Simulation summary

single Ni atom on unsupported pristine trigonal-prismatic (1H) monolayer WSe₂ at 4% equibiaxial tensile strain, activated state for permeation through the membrane | r2SCAN+rVV10 | distance from the sheet's mid-plane 0.00 Å | Bader charge of Ni -0.01 e | Hirshfeld moment of Ni 0.00 μB | net spin moment 0 μB | shortest Ni-W distance 2.30 Å | shortest Ni-Se distance 2.57 Å
Sn adatom on free-standing 1L 1H-MoSe₂ with one V_Mo point defect, at the global energy minimum | r2SCAN+rVV10 | distance from the sheet's mid-plane 0.00 Å | Bader charge of Sn 1.31 e | Hirshfeld moment of Sn 0.05 μB | net spin moment 2 μB | shortest Sn-Se distance 2.65 Å
one Li atom on free-standing graphene with a single C vacancy whose 3 rim atoms are replaced by N, at the transition state for passing through | r2SCAN+rVV10 | distance from the sheet's mid-plane 0.00 Å | Bader charge of Li 0.83 e | Hirshfeld moment of Li 0.00 μB | net spin moment 0 μB | shortest Li-N distance 1.62 Å | deformation energy of the sheet 0.58 eV
isolated Au atom on suspended defect-free single-layer h-BN, strained 6% biaxially in tension, at its final position after adsorption | r2SCAN+rVV10 (remark: this method missed its lab check) | distance from the sheet's mid-plane 2.32 Å
one Ti atom on free-standing graphene with a 21.8° tilt boundary of pentagons and heptagons, where it lands | r2SCAN+rVV10 (remark: this method missed its lab check) | distance from the sheet's mid-plane 1.50 Å
one Al atom on free-standing monolayer h-BN with a four-atom hole (one N and its three neighbours) whose 6 rim atoms are replaced by O, at the transition state for passing through | r2SCAN+rVV10 | distance from the sheet's mid-plane 0.00 Å | Bader charge of Al 0.20 e | Hirshfeld moment of Al 0.73 μB | net spin moment 1 μB | shortest Al-O distance 2.58 Å | shortest Al-B distance 2.96 Å
one Cd atom on free-standing monolayer h-BN with a six-atom hole (one ring) whose 6 rim atoms each carry one H, where it lands | r2SCAN+rVV10 (remark: this method missed its lab check) | distance from the sheet's mid-plane 2.63 Å
one Pb atom on free-standing monolayer 1H-MoS2 with two S vacancies, one in each face and as close as they can be, at the transition state for passing through | r2SCAN+rVV10 | distance from the sheet's mid-plane 0.75 Å | Bader charge of Pb 0.11 e | Hirshfeld moment of Pb 0.00 μB | net spin moment 0 μB | shortest Pb-Mo distance 2.59 Å | deformation energy of the sheet 4.92 eV
free-standing h-BN monolayer with one hexagonal ring removed and its 6 rim atoms each terminated with one H, plus one In adatom, at its final position after adsorption | r2SCAN+rVV10 (remark: this method missed its lab check) | distance from the sheet's mid-plane 2.45 Å
single Pt adatom on free-standing pristine graphene under 6% biaxial tensile strain, activated state for permeation through the membrane | r2SCAN+rVV10 | distance from the sheet's mid-plane 1.18 Å | Bader charge of Pt 0.36 e | Hirshfeld moment of Pt 0.00 μB | net spin moment 0 μB | shortest Pt-C distance 1.94 Å | deformation energy of the sheet 7.11 eV
one Zn atom on suspended single-layer 1T-PtS₂ with a closest-spaced pair of V_S, one per face, at its final position after adsorption | r2SCAN+rVV10 (remark: this method missed its lab check) | distance from the sheet's mid-plane 1.36 Å
one K atom on free-standing monolayer h-BN with a four-atom hole (one N and its three neighbours) whose 6 rim atoms are replaced by O, where it lands | r2SCAN+rVV10 (remark: this method missed its lab check) | distance from the sheet's mid-plane 1.07 Å
lone antimony adatom on suspended monolayer graphene with a subnanometre one-ring pore (six C atoms removed) whose 6 edge atoms are each capped by one hydrogen atom, activated state for permeation through the membrane | r2SCAN+rVV10 | distance from the sheet's mid-plane 1.05 Å | Bader charge of Sb 0.52 e | Hirshfeld moment of Sb 0.58 μB | net spin moment 1 μB | shortest Sb-C distance 2.20 Å | deformation energy of the sheet 2.59 eV
one Ta atom on suspended single-layer 1T-HfS₂ with a closest-spaced pair of V_S, one per face, at its final position after adsorption | r2SCAN+rVV10 (remark: this method missed its lab check) | distance from the sheet's mid-plane 1.77 Å
one Li atom on free-standing monolayer 1T-PtSe2 with two Se vacancies, one in each face and as close as they can be, where it lands | r2SCAN+rVV10 (remark: this method missed its lab check) | distance from the sheet's mid-plane 1.91 Å
one Cr atom on substrate-free monolayer 1H-MoS₂ with a Mo-centred vacancy complex that includes all six S neighbours, three from each face, at its final position after adsorption | r2SCAN+rVV10 (remark: this method missed its lab check) | distance from the sheet's mid-plane 0.00 Å